{"compound": "Pt2Mo-type Ni2V(001) surface", "system": "7.5 Å film", "method": "PET-MAD-S 1.6 (machine-learned potential)", "E_surf [J/m²]": 2.82}